crystal	space group	case	method	density of states within about 0.4 eV of the Fermi level [states/eV per atom]
Mg₂ScWO₆	R3	lithium substitutional on magnesium (site 2 of 2), 1 in every 8 substituted	DFT (r2SCAN)	0.495